Computed values

monoclinic CsAuZnTeSe in C2/m; HSE06; energy of formation -0.79 eV/atom
hexagonal Ti$_{5}$V in P$\bar{6}$2m; SCAN+rVV10 (remark: doubtful: it includes the strain energy of another functional's geometry); energy of formation 0.08 eV/atom
Th3N4 in R-3m; PET-OMat-S (machine-learned potential); energy of formation -1.67 eV/atom; vs experiment: formation enthalpy -1298 kJ/mol (298 K)
tetragonal Ta$_{2}$MoCo in P4/mmm; r2SCAN+rVV10; energy of formation -0.10 eV/atom
monoclinic Mg$_{2}$ZnSSeTe in C2; MACE-MPA-0 (machine-learned potential); energy of formation -0.99 eV/atom
Ti2WNi in P4/mmm; SevenNet-l3i5 (machine-learned potential); energy of formation -0.31 eV/atom
rhombohedral WNbC$_{2}$ in R3m; HSE06; energy of formation -0.25 eV/atom
tetragonal BaZnAl$_{3}$ in I4mm; LDA; energy of formation -0.30 eV/atom
trigonal GaAl$_{2}$PAs$_{2}$ in P3m1; LDA; energy of formation -0.46 eV/atom
SrCdNBr in R-3m; PBEsol; energy of formation -0.78 eV/atom
cubic NaCaAs in F$\bar{4}$3m; MS0; energy of formation -0.93 eV/atom
rhombohedral LaZnPN in R3m; PBEsol; energy of formation -0.71 eV/atom
orthorhombic TiIrPtFe in Pmmm; LAK (remark: doubtful: it includes the strain energy of another functional's geometry); energy of formation -0.69 eV/atom
tetragonal Ag$_{2}$RaSiS$_{4}$ in I$\bar{4}$2m; PET-MAD-S 1.6 (machine-learned potential); energy of formation -1.07 eV/atom
monoclinic Zr$_{4}$NbV$_{3}$W$_{4}$ in P2/m; PET-OMAD-S (machine-learned potential); energy of formation -0.06 eV/atom
cubic CrFeCoPb in F$\bar{4}$3m; LDA; energy of formation 0.46 eV/atom
trigonal HfTi$_{3}$Si$_{2}$ in P$\bar{3}$m1; MACE-MPA-0 (machine-learned potential); energy of formation -0.58 eV/atom
rhombohedral K$_{4}$CdP$_{2}$ in R$\bar{3}$m; r2SCAN+rVV10; energy of formation -0.45 eV/atom
tetragonal Nb$_{3}$ZnPt$_{4}$ in I4/mmm; r2SCAN; energy of formation -0.56 eV/atom
KNaMg2Bi2 in P4mm; r2SCAN; energy of formation -0.57 eV/atom
orthorhombic Ba$_{2}$SrS$_{3}$ in Immm; PET-MAD-S 1.6 (machine-learned potential); energy of formation -2.48 eV/atom
tetragonal NbAlC in P4/nmm; r2SCAN; energy of formation -0.31 eV/atom
Al2GaInN3Sb in #6; PET-MAD-S 1.6 (machine-learned potential); energy of formation -0.48 eV/atom
tetragonal CoFePt$_{2}$ in I$\bar{4}$m2; PBEsol (remark: not the ground state); energy of formation -0.04 eV/atom